C-type O3Sc2, vacancy-mediated Hf diffusion on the Sc sublattice, path: the lowest for long-range travel, charge -2 by r²SCAN (remark: not checked against measurements) -> lowest principal value of the migration dipole tensor, P_saddle − ⟨P_ground⟩ with the ground state averaged over its orientations (positive when it dilates the lattice) -16.4 eV, intermediate principal value of the saddle-point elastic dipole tensor relative to the orientation-averaged ground state (positive = expansive) -0.2 eV, largest eigenvalue of ΔPij = Pij(saddle) − ⟨Pij(ground state)⟩ averaged over orientations (positive for lattice expansion) 5.4 eV
wurtzite BeO in #186, Ti interstitial migration, path: the lowest for long-range travel within one plane, charge +2 by HSE06 (remark: the supercell may bias an open shell's anisotropy; not checked against measurements) -> lowest principal value of the migration dipole tensor, P_saddle − ⟨P_ground⟩ with the ground state averaged over its orientations (positive when it dilates the lattice) -8.0 eV, intermediate principal value of the saddle-point elastic dipole tensor relative to the orientation-averaged ground state (positive = expansive) -0.4 eV, largest eigenvalue of ΔPij = Pij(saddle) − ⟨Pij(ground state)⟩ averaged over orientations (positive for lattice expansion) 6.6 eV
zinc-blende SZn in #216, B interstitial migration, path: the lowest for long-range travel, charge -1 by PBEsol (remark: a rival form or path lies close; not checked against measurements) -> lowest principal value of the migration dipole tensor, P_saddle − ⟨P_ground⟩ with the ground state averaged over its orientations (positive when it dilates the lattice) -6.6 eV, intermediate principal value of the saddle-point elastic dipole tensor relative to the orientation-averaged ground state (positive = expansive) -1.3 eV, largest eigenvalue of ΔPij = Pij(saddle) − ⟨Pij(ground state)⟩ averaged over orientations (positive for lattice expansion) 6.9 eV
MgO, vacancy-mediated F diffusion on the O sublattice, path: the lowest for long-range travel, charge +3 by HSE06 (remark: the pair may not be bound; not checked against measurements) -> lowest principal value of the migration dipole tensor, P_saddle − ⟨P_ground⟩ with the ground state averaged over its orientations (positive when it dilates the lattice) -1.8 eV, intermediate principal value of the saddle-point elastic dipole tensor relative to the orientation-averaged ground state (positive = expansive) 6.3 eV, largest eigenvalue of ΔPij = Pij(saddle) − ⟨Pij(ground state)⟩ averaged over orientations (positive for lattice expansion) 13.8 eV
cubic BN, Al interstitial migration, path: the lowest for long-range travel, charge +3 by r²SCAN (remark: not checked against measurements) -> lowest principal value of the migration dipole tensor, P_saddle − ⟨P_ground⟩ with the ground state averaged over its orientations (positive when it dilates the lattice) -20.7 eV, intermediate principal value of the saddle-point elastic dipole tensor relative to the orientation-averaged ground state (positive = expansive) 15.6 eV, largest eigenvalue of ΔPij = Pij(saddle) − ⟨Pij(ground state)⟩ averaged over orientations (positive for lattice expansion) 15.6 eV
fluorite CaF2, S interstitial migration, path: the lowest for long-range travel, charge +2 by HSE06 (remark: a rival form or path lies close; not checked against measurements) -> lowest principal value of the migration dipole tensor, P_saddle − ⟨P_ground⟩ with the ground state averaged over its orientations (positive when it dilates the lattice) -2.3 eV, intermediate principal value of the saddle-point elastic dipole tensor relative to the orientation-averaged ground state (positive = expansive) 1.6 eV, largest eigenvalue of ΔPij = Pij(saddle) − ⟨Pij(ground state)⟩ averaged over orientations (positive for lattice expansion) 9.1 eV
rhombohedral AlLaO3 in #167, Sb interstitial migration, path: the lowest for long-range travel, charge +3 by r²SCAN (remark: rough, as the host's stress is far from linear; a rival form or path lies close; an unconfirmed saddle; not checked against measurements) -> lowest principal value of the migration dipole tensor, P_saddle − ⟨P_ground⟩ with the ground state averaged over its orientations (positive when it dilates the lattice) 2.4 eV, intermediate principal value of the saddle-point elastic dipole tensor relative to the orientation-averaged ground state (positive = expansive) 7.3 eV, largest eigenvalue of ΔPij = Pij(saddle) − ⟨Pij(ground state)⟩ averaged over orientations (positive for lattice expansion) 11.8 eV
sapphire (Al2O3), Pd interstitial migration, path: the lowest for long-range travel, charge +2 by r²SCAN (remark: a change of spin could lower the barrier; the supercell may bias an open shell's anisotropy; not checked against measurements) -> lowest principal value of the migration dipole tensor, P_saddle − ⟨P_ground⟩ with the ground state averaged over its orientations (positive when it dilates the lattice) -3.4 eV, intermediate principal value of the saddle-point elastic dipole tensor relative to the orientation-averaged ground state (positive = expansive) 8.2 eV, largest eigenvalue of ΔPij = Pij(saddle) − ⟨Pij(ground state)⟩ averaged over orientations (positive for lattice expansion) 15.3 eV
beta-CSi, S interstitial migration, path: the lowest for long-range travel, charge +2 by r²SCAN (remark: not checked against measurements) -> lowest principal value of the migration dipole tensor, P_saddle − ⟨P_ground⟩ with the ground state averaged over its orientations (positive when it dilates the lattice) -14.6 eV, intermediate principal value of the saddle-point elastic dipole tensor relative to the orientation-averaged ground state (positive = expansive) -6.3 eV, largest eigenvalue of ΔPij = Pij(saddle) − ⟨Pij(ground state)⟩ averaged over orientations (positive for lattice expansion) 9.2 eV
α-quartz GeO2 in #152, Cl interstitial migration, path: the lowest for long-range travel along one line, charge +1 by r²SCAN (remark: not checked against measurements) -> lowest principal value of the migration dipole tensor, P_saddle − ⟨P_ground⟩ with the ground state averaged over its orientations (positive when it dilates the lattice) -2.2 eV, intermediate principal value of the saddle-point elastic dipole tensor relative to the orientation-averaged ground state (positive = expansive) 3.8 eV, largest eigenvalue of ΔPij = Pij(saddle) − ⟨Pij(ground state)⟩ averaged over orientations (positive for lattice expansion) 5.8 eV
cubic AsB in #216, Hf interstitial migration, path: the lowest for long-range travel, charge +2 by r²SCAN (remark: not checked against measurements) -> lowest principal value of the migration dipole tensor, P_saddle − ⟨P_ground⟩ with the ground state averaged over its orientations (positive when it dilates the lattice) -19.5 eV, intermediate principal value of the saddle-point elastic dipole tensor relative to the orientation-averaged ground state (positive = expansive) -1.7 eV, largest eigenvalue of ΔPij = Pij(saddle) − ⟨Pij(ground state)⟩ averaged over orientations (positive for lattice expansion) 30.1 eV
hexagonal La2O3 in #164, S interstitial migration, path: the lowest for long-range travel within one plane, charge +2 by r²SCAN (remark: a rival form or path lies close; not checked against measurements) -> lowest principal value of the migration dipole tensor, P_saddle − ⟨P_ground⟩ with the ground state averaged over its orientations (positive when it dilates the lattice) -7.5 eV, intermediate principal value of the saddle-point elastic dipole tensor relative to the orientation-averaged ground state (positive = expansive) 4.4 eV, largest eigenvalue of ΔPij = Pij(saddle) − ⟨Pij(ground state)⟩ averaged over orientations (positive for lattice expansion) 20.8 eV